First-principles data

We ran LDA (VWN) on Nb₄Co₃IrPb₄ (No. 215) (remark: doubtful: it includes the strain energy of another functional's geometry) and found that its ΔH_mix relative to NbIrPb (F-43m) and NbCoPb (F-43m) is 15.49 meV/atom.